5-layer stack of H-MoTe2 in AbA CaC BcB CaC AbA stacking, sites lettered from the bottom, anions in capitals | rev-vdW-DF2 with spin-orbit coupling (remark: not checked against measurements) | E_CBM(0.63 Γ→K) − E_vac (top side) -4.222 eV | proportion of the conduction-band-edge state localised in layer 1 from the bottom 6 % | proportion of the conduction-band-edge state localised in layer 2 from the bottom 23 % | proportion of the conduction-band-edge state localised in layer 3 from the bottom 43 % | proportion of the conduction-band-edge state localised in layer 4 from the bottom 23 % | proportion of the conduction-band-edge state localised in layer 5 from the bottom 6 %
hydroxylated hexagonal La2O3(0001), with 10.0 OH per nm², surface O atom (bonded to 3 La, and to Al of the adsorbate; 0.3 Å below the adsorbate-free surface's top heavy atom; one of 2 alike) beside the adsorbed product of the step O-H* + O-AlMe(OiPr)* → (O)2Al(OiPr)* + CH4 (earlier: AlMe2(OiPr) monomer binds at O-H and loses Me as CH4), coverage 0.83 per nm² | r2SCAN ΔSCF on r2SCAN+rVV10 geometries (remark: its lab check passed, but had no case like this; one of several forms of this termination; the surface is metastable, as it has a lower form; the substrate's O line converged slowly; the product may have lower forms) | O 1s XPS shift due to initial-state effects, measured from the substrate's own peak 0.01 eV
a-In–Ga–Zn–O with cation ratio In:Ga:Zn = 1:4:1, O atom (bonded to 3 Ga; 3.59 Å from the defect) at interstitial H (charge +1; as a hydroxyl; nearest metals Ga at 2.4 Å, Zn at 2.5 Å, Ga at 3.1 Å, Ga at 3.2 Å and Ga at 3.3 Å) | HSE06 on r2SCAN geometries (remark: such values missed their lab check; a learned potential made the glass; includes a lasting rearrangement of the glass) | oxygen-17 quadrupolar coupling C_Q 5.03 MHz
aqueous Ge(SiH₃)₂(OH)-SiH₃ + NH₂O⁻ reaction (Ge–Si cleavage, SiGe cluster model), 3 further explicit waters, etchant at 1 mol/L, associative path | LC-ωPBE-D3(BJ)/SMD//B3LYP-D4 (remark: this method missed its lab check) | ΔG of the reactant complex vs. separated reactants (25 °C) 0.9 kJ mol⁻¹ | G_rel of the Ge–O bond-forming, H-transfer transition state TS1 (25 °C, zero at separated reactants) 18.2 kJ mol⁻¹ | ΔG of the first intermediate (adduct) vs. separated reactants at 25 °C 16.0 kJ mol⁻¹ | Gibbs free energy of the second intermediate (bond cleaved, new group on the central atom) relative to the separated reactants at 25 °C 91.9 kJ mol⁻¹ | Gibbs free energy change at 25 °C from the isolated reactants to the third transition state (transfer of hydrogen) 98.1 kJ mol⁻¹ | relative free energy of the product complex (PC) at 25 °C, with the sum of the isolated reactants set to zero 4.7 kJ mol⁻¹
bare InP(110) surface with no adsorbates, band of the symmetric C-H stretch of CH3 bonded to Si (3 modes per cell) at the reacting site after the step SiMe3(NMe2) → SiMe3* + NMe2*, 1.5 nm² cell | DFT-PBEsol (remark: not checked against measurements; the product may have lower forms) | IR band intensity per simulation cell (electric field along the surface normal) 2.1 km/mol
cubic ZnTe (space group F4̄3m), Pdᵢ | DD-RSH-CAM (remark: a lower state may be missing; a further charge may be stable; this method missed its lab check) | most positive thermodynamically stable charge state 1 e | lowest stable charge state q 0.00 e
amorphous In-Ga oxide (In:Ga = 1:1), H atom (neighbours Ga at 1.56 Å (which has 3 O); nearest O at 2.77 and 2.84 Å) at an O vacancy holding one H (charge -1; as H on metal; the missing O was bonded to 1 In and 2 Ga; nearest metals Ga at 2.0 Å, Ga at 2.2 Å, In at 2.3 Å, In at 2.8 Å and In at 3.5 Å) | DFT-r2SCAN (remark: such values missed their lab check, which had only other elements; a learned potential made the glass; metals trap two of the electrons, and in HSE06 such forms are almost never as stable as charge +1; includes a lasting rearrangement of the glass) | ²H quadrupole coupling constant C_Q 0.075 MHz | asymmetry parameter η of the electric field gradient tensor 0.09
a-In–Ga–Zn–O with cation ratio In:Ga:Zn = 4:1:1, In atom (with a share of the trapped electrons; neighbours O at 2.10, 2.19, 2.21, 2.34 and 2.50 Å; nearest metal In at 2.74 Å; 2.72 Å from the defect) at interstitial H (charge -1; as a hydroxyl; nearest metals In at 2.6 Å, In at 2.7 Å, In at 2.7 Å, In at 3.0 Å and In at 3.1 Å) | HSE06 ΔSCF on r2SCAN geometries (remark: not checked against measurements; a learned potential made the glass; it may ionize in a larger cell; metals trap two of the electrons, and in HSE06 such forms are almost never as stable as charge +1; without the cell's charged background, about 0.2 eV higher per unit of positive charge) | core-electron binding energy shift ΔCEBE of In 3d from the In mean in the defect-free film -0.45 eV
SiH2(NHtBu)2 adsorbed on bare rutile TiO2(110), coverage 0.65 per nm², intact | r2SCAN+rVV10 (remark: at best metastable, as a reacted form is lower in r2SCAN+rVV10) | distortion energy of the surface on adsorption 0.75 eV | adsorbate distortion energy 1.21 eV | interaction term of the adsorption energy, with adsorbate and surface in their deformed geometries -3.98 eV | nonlocal dispersion component of E_ads -0.99 eV
4H-SiC (space group P6₃mc), Re_Si, 4H polytype, charge +2, spin 1/2, on the quasi-cubic site of Si, about C1 symmetry, nucleus: C with 3 Si at 1.92 to 1.96 Å and 1 Re at 1.95 Å, 1.95 Å from the atom with the most spin | r2SCAN on HSE06 geometries | spin-up minus spin-down electron count in the atom's Voronoi cell 0.027 electrons
reaction AlCpI* → AlI* + (Cp)* on Al-terminated D023-ZrAl3(110) | harmonic transition-state theory on optB88-vdW//rev-vdW-DF2 (remark: the same calculation in rev-vdW-DF2 missed its lab check on barriers) | log10 of the forward rate constant in s⁻¹ at 200 °C 9.2 | log10 of the forward rate constant in s⁻¹ at 300 °C 9.7 | log10 of the forward rate constant in s⁻¹ at 400 °C 10.1 | base-10 logarithm of the per-site reverse rate constant in s⁻¹ at 300 °C and unit coverages 11.6
reaction SiH2I2* → SiHI2* + H* on Si-terminated IrSi(011) (axes b < a < c) precovered with 2.5 CH2CHCH2 per nm², 1.57 nm² cell | optB88-vdW//rev-vdW-DF2 (remark: the same calculation in rev-vdW-DF2 missed its lab check on clean surfaces' barriers; the layer rearranges into a higher form than its reference, and a lower one may exist) | reverse barrier referenced to the products adsorbed separately 1.94 eV
reaction SiH(SiH₃)₂-SiH₃ + F⁻ (Si-Si cleavage, aqueous, Si cluster model), 2 further explicit waters, etchant at 1 mol/L, associative path | r2SCAN-D4/SMD//B3LYP-D4 (remark: this method missed its lab check; the change with temperature is unreliable) | base-10 logarithm of the per-bond Eyring rate in s⁻¹ at 80 °C and an etchant concentration of 1 mol L⁻¹ -3.9
initially clean Cu(111) with 1.5 I atoms added per nm², recoil ejection of I from the surface, kick along the outward normal to the I atom, which has 3 I-Cu bonds to the surface and is outermost, 0.66 nm² cell at 0 K, one trajectory after a recoil of 3.231 eV | r2SCAN molecular dynamics | normal translational energy E_n of I at time 24.49 fs 2.71 eV | normal translational energy E_n of I at time 53.04 fs 1.89 eV | normal translational energy E_n of I at time 87.46 fs 1.18 eV | normal translational energy E_n of I at time 123.33 fs 0.76 eV | normal translational energy E_n of I at time 177.14 fs 0.49 eV
single NO molecule on suspended graphene with a one-ring hexavacancy whose 6 edge carbons are substituted by oxygen | rev-vdW-DF2 on r2SCAN+rVV10 geometries (remark: r2SCAN+rVV10 missed its lab check on the few such cases measured; partly strain, at r2SCAN+rVV10's lattice constant) | relative energy of the membrane-crossing TS (free gas + sheet = 0) 0.024 eV | barrier to pass through the sheet from its deepest physisorption well 0.217 eV
Si(100)-(2×1), with one F on each dimer atom, C atom (in C2H5O; bonded to 2 H, O and C) of reacted Si(OEt)4 (split into C6H15FO3Si (with F from the slab, with no bond to the surface) and C2H5O (on Si)), coverage 0.85 per nm² | r2SCAN ΔSCF on r2SCAN+rVV10 geometries (remark: not checked against measurements; other products may be lower) | ΔE_B(C 1s) relative to gas-phase tetraethyl orthosilicate (C bonded to 2 H, O and C) -0.23 eV | initial-state part of the C 1s shift (relative to C bonded to 2 H, O and C in gaseous Si(OEt)4) 1.32 eV | final-state (screening) part of the C 1s shift (relative to C bonded to 2 H, O and C in gaseous Si(OEt)4) -1.55 eV
Si-O bond-breaking step in wet etching of low-k SiCOH (modeled by the Si(CH₃)(OH)₂-OSiH₃ cluster) by aqueous OH⁻, 6 further explicit waters, etchant at 1 mol/L, associative path | LC-ωPBE-D3(BJ)/SMD//B3LYP-D4 (remark: this method missed its lab check) | activation free energy at 25 °C (largest rise from the reactants or any earlier minimum) 65.2 kJ mol⁻¹ | base-10 logarithm of the per-bond Eyring rate in s⁻¹ at 25 °C and an etchant concentration of 1 mol L⁻¹ 1.4
hydroxylated monoclinic HfO₂(1̄11) surface bearing 2.3 terminal OH and 2.3 bridging OH per nm², reaction O-H* + AlMeCl2 → O-AlCl2* + CH4 (first ligand exchange), 1.31 nm² cell | r2SCAN+rVV10 | theoretical initial band gap E_g of the thin slab with its surface states 4.84 eV | theoretical E_gap (thin slab, incl. surface states, TS) 4.33 eV | theoretical thin-slab band gap including surface states after the reaction and removal of any gaseous product 4.85 eV
α-quartz SiO₂ (space group P3₂21), S_O–Sn_Si, net spin 0 μB at charge +2 and 1 μB at charge +1, in a metastable form at charge +1 | DFT-HSE06 (remark: it has rearranged away from the named sites; one charge is never the lowest (negative U); such values missed their lab check) | relaxation energy in charge state +2, from the equilibrium geometry of charge state +1 1.60 eV | relaxation energy in charge state +1, from the equilibrium geometry of charge state +2 1.92 eV
amorphous In-Ga oxide (In:Ga = 1:5), In atom (bonded to 6 O; 3.77 Å from the defect) at an O vacancy holding one H (charge -1; as H on metal; the missing O was bonded to 1 In and 2 Ga; nearest metals In at 1.8 Å, Ga at 2.0 Å, Ga at 2.2 Å, Ga at 3.3 Å and Ga at 3.5 Å) | HSE06 on r2SCAN geometries (remark: such values missed their lab check, which had only other elements; a learned potential made the glass; metals trap two of the electrons, and in HSE06 such forms are almost never as stable as charge +1) | ¹¹⁵In C_Q -191 MHz
monoclinic Ga₂O₃, Ca_Ga, charge +1, spin 1, on the Ga site with 6 O at a mean 2.00 Å, about C1 symmetry, nucleus: O with 3 Ga at 1.84 to 1.98 Å, 2.73 Å from the atom with the most spin | DD-PBE0 on HSE06 geometries | isotropic hyperfine parameter a for ¹⁷O -9.48 MHz | electron–nuclear dipolar coupling constant T for ¹⁷O (A∥ = A_iso + 2T) -7.31 MHz | oxygen-17 quadrupole coupling constant (QCC) 3.85 MHz | spin-up minus spin-down electron count in the atom's Voronoi cell 0.082 electrons
amorphous In-Zn oxide (In:Zn = 1:3), O atom (bonded to 3 In and 1 Zn; 3.78 Å from the defect) at interstitial H (charge -1; as H on metal; nearest metals Zn at 1.6 Å, Zn at 1.7 Å, Zn at 2.7 Å, In at 2.9 Å and Zn at 3.2 Å) | LAK on r2SCAN geometries (remark: such values missed their lab check; a learned potential made the glass; usually not the lowest form at this charge; includes a lasting rearrangement of the glass) | oxygen-17 quadrupolar coupling C_Q 2.13 MHz
gaseous MnCp(CO)(N2), name: carbonyl(cyclopentadienyl)(dinitrogen)manganese | PBE0-D3(BJ)//ωB97X-D3(BJ) (remark: not checked against measurements; a ground state's spin is unsure) | vertical ionization energy 6.71 eV | adiabatic ionization energy 6.29 eV | vertical electron affinity EA_v 0.59 eV | adiabatic electron affinity EA_ad 0.91 eV
BPSG with an atomic ratio B:P:Si = 3:2:14 (modeled as Si₂₈B₆P₄O₇₅), reaction Si-O + CH3OH → Si-OCH3 + H-O of one molecule with one Si-O bond, at one 1.66 Å bond picked for a low transition state, with the attacked Si bonded to 4 O, and the leaving O to 1 P and 1 Si at an angle of 123° to the bond, at the transition state | r2SCAN+rVV10 (remark: the glass is a bond-switching model; other bonds change too; a higher saddle may lie on the way) | net charge on the attacked Si by Bader partitioning 3.25 e | net atomic charge of the leaving O from Bader analysis -1.51 e | Bader charge q of the O from the incoming molecule -1.36 e | Bader effective charge of the H atom that undergoes transfer 0.69 e